Computed values

gaseous SeH(OiPr) (name: hydrido(isopropoxo)selenium) was studied in ωB97M-V//ωB97X-D3(BJ) (remark: not checked against measurements; spin-contaminated), where its vertical electron detachment energy of the anion equals 2.25 eV.
gaseous c-C5F10 (name: decafluorocyclopentane) was studied in ωB97M-V//ωB97X-D3(BJ) (remark: not checked against measurements), where its vertical electron detachment energy of the anion equals 1.72 eV.
gaseous GeMe3I (name: iodotrimethylgermane) was studied in PBE0-D3(BJ)//ωB97X-D3(BJ) (remark: not checked against measurements; probably a little low, as the bonds to iodine come out too short), where its VDE (anion optimizes to a loose complex of fragments) equals 3.02 eV.
gaseous IrO2F (name: fluorodioxoiridium) was studied in ωB97M-V//ωB97X-D3(BJ) (remark: not checked against measurements; spin-contaminated), where its vertical electron detachment energy of the anion equals 3.09 eV.
gaseous MnH (name: manganese monohydride) was studied in ωB97M-V//ωB97X-D3(BJ) (remark: not checked against measurements), where its vertical electron detachment energy of the anion equals 0.93 eV.
gaseous Mo(allyl)(CO)2 (name: (allyl)dicarbonylmolybdenum) was studied in B2GP-PLYP-D3(BJ)//ωB97X-D3(BJ) (remark: not checked against measurements), where its vertical electron detachment energy of the anion equals 2.34 eV.
gaseous B(NH3) (name: ammineboron) was studied in B2GP-PLYP-D3(BJ)//ωB97X-D3(BJ) (remark: not checked against measurements), where its VDE (anion optimizes to a loose complex of fragments) equals 1.84 eV.
gaseous PtOCl2 (name: dichlorooxoplatinum) was studied in PBE0-D3(BJ)//ωB97X-D3(BJ) (remark: not checked against measurements), where its vertical electron detachment energy of the anion equals 3.92 eV.
Within CCSD(T)//ωB97X-D3(BJ), gaseous IrO2H2 (name: dihydridodioxoiridium) (remark: not checked against measurements; a ground state's spin is unsure; spin-contaminated) is found to have a vertical electron detachment energy of the anion of 2.29 eV.
gaseous RhCp(NH3) (name: ammine(cyclopentadienyl)rhodium) was studied in r2SCAN-D4//ωB97X-D3(BJ) (remark: not checked against measurements; the ion is at best metastable), where its vertical electron detachment energy of the rearranged anion equals 0.68 eV.
gaseous IrCp(CO)(PMe3) (name: carbonyl(cyclopentadienyl)(trimethylphosphine)iridium) was studied in ωB97M-V//ωB97X-D3(BJ) (remark: not checked against measurements; the ion is at best metastable), where its vertical electron detachment energy of the anion equals 0.76 eV.
Within CCSD(T)//ωB97X-D3(BJ), gaseous MnMe(CO)2 (name: dicarbonyl(methyl)manganese) (remark: not checked against measurements; spin-contaminated) is found to have a vertical electron detachment energy of the anion of 1.72 eV.
Within CCSD(T)//ωB97X-D3(BJ), gaseous ZrO (name: zirconium monoxide) (remark: not checked against measurements) is found to have a vertical electron detachment energy of the anion of 1.22 eV.
gaseous Zr(NH2)(NMe2) (name: amido(dimethylamido)zirconium) was studied in PBE0-D3(BJ)//ωB97X-D3(BJ) (remark: not checked against measurements), where its vertical electron detachment energy of the anion equals 0.40 eV.
Within B2GP-PLYP-D3(BJ)//ωB97X-D3(BJ), gaseous BCl2(NMe2) (name: dichloro(dimethylamino)borane) (remark: not checked against measurements; the ion is at best metastable) is found to have a vertical electron detachment energy of the anion of 0.64 eV.
gaseous SeH(NCO) (name: hydrido(isocyanato)selenium) was studied in ωB97M-V//ωB97X-D3(BJ) (remark: not checked against measurements; spin-contaminated), where its vertical electron detachment energy of the anion equals 3.38 eV.
gaseous ZnEtI (name: ethyliodozinc) was studied in PBE0-D3(BJ)//ωB97X-D3(BJ) (remark: not checked against measurements; probably a little low, as the bonds to iodine come out too short), where its vertical electron detachment energy of the anion equals 1.40 eV.
Within ωB97M-V//ωB97X-D3(BJ), gaseous SnOBr2 (name: dibromooxotin) (remark: not checked against measurements; spin-contaminated) is found to have a vertical electron detachment energy of the anion of 4.04 eV.
gaseous CHBr3 (name: tribromomethane) was studied in ωB97M-V//ωB97X-D3(BJ) (remark: not checked against measurements; spin-contaminated), where its vertical electron detachment energy of the anion equals 2.81 eV.
gaseous AlH(NEtMe2) (name: (ethyldimethylamine)hydridoaluminium) was studied in r2SCAN-D4//ωB97X-D3(BJ) (remark: not checked against measurements; more diffuse functions might bind the anion more; the ion is at best metastable), where its VDE (anion optimizes to a loose complex of fragments) equals 0.51 eV.
Within PBE0-D3(BJ)//ωB97X-D3(BJ), gaseous MeNO2 (name: nitromethane) (remark: not checked against measurements) is found to have a vertical electron detachment energy of the anion of 1.08 eV.
Within CCSD(T)//ωB97X-D3(BJ), gaseous RhOI2 (name: diiodooxorhodium) (remark: not checked against measurements; spin-contaminated; probably a little low, as the bonds to iodine come out too short) is found to have a vertical electron detachment energy of the anion of 3.81 eV.
Within r2SCAN-D4//ωB97X-D3(BJ), gaseous HC3N (name: cyanoacetylene) (remark: not checked against measurements) is found to have a vertical electron detachment energy of the anion of 1.36 eV.
Within CCSD(T)//ωB97X-D3(BJ), gaseous WS2 (name: tungsten disulfide) (remark: not checked against measurements) is found to have a vertical electron detachment energy of the anion of 2.93 eV.
Within CCSD(T)//ωB97X-D3(BJ), gaseous YCp (name: (cyclopentadienyl)yttrium) (remark: not checked against measurements) is found to have a vertical electron detachment energy of the anion of 0.35 eV.
gaseous ZnEt2(NH3) (name: amminediethylzinc) was studied in PBE0-D3(BJ)//ωB97X-D3(BJ) (remark: not checked against measurements; more diffuse functions might bind the anion more; the ion is at best metastable), where its VDE (anion optimizes to a loose complex of fragments) equals 0.30 eV.
Within CCSD(T)//ωB97X-D3(BJ), gaseous ZrMeCl (name: chloro(methyl)zirconium) (remark: not checked against measurements) is found to have a vertical electron detachment energy of the anion of 1.25 eV.
gaseous W(O)Me2 (name: dimethyloxotungsten) was studied in B2GP-PLYP-D3(BJ)//ωB97X-D3(BJ) (remark: not checked against measurements), where its vertical electron detachment energy of the anion equals 1.14 eV.
gaseous NOI (name: iodooxonitrogen) was studied in PBE0-D3(BJ)//ωB97X-D3(BJ) (remark: not checked against measurements; not a one-electron transition, so may not be a spectrum's first strong band), where its VDE (anion optimizes to a loose complex of fragments) equals 2.94 eV.
gaseous AlMe3(OMe2) (name: (dimethyl ether)trimethylaluminium) was studied in ωB97M-V//ωB97X-D3(BJ) (remark: not checked against measurements; spin-contaminated), where its VDE (anion optimizes to a loose complex of fragments) equals 4.15 eV.
Within ωB97M-V//ωB97X-D3(BJ), gaseous Fe(CO)4(SMe2) (name: tetracarbonyl(dimethyl sulfide)iron) (remark: not checked against measurements) is found to have a VDE (anion optimizes to a loose complex of fragments) of 2.86 eV.
gaseous CoCp2 (name: bis(cyclopentadienyl)cobalt) was studied in r2SCAN-D4//ωB97X-D3(BJ) (remark: not checked against measurements), where its vertical electron detachment energy of the anion equals 1.03 eV.